Calculations on an atom of cadmium dislodged from its site in a GaN lattice held at −2.5% strain with PBEsol yield a Frenkel pair energy of 10.6 eV and a relaxation volume Ω_rel of the pair of 13.4 Å^3. With PBEsol, we obtain for Tl knocked out of GaSb at +0.3% strain a Frenkel pair energy of 2.97 eV. With PBEsol, we obtain for an atom of cadmium dislodged from its site in a GaP lattice held at +0.8% strain a Frenkel pair energy of 4.46 eV. Calculations on an atom of indium dislodged from its site in an InAs lattice held at −0.5% strain with PBEsol yield a Frenkel pair energy of 3.48 eV.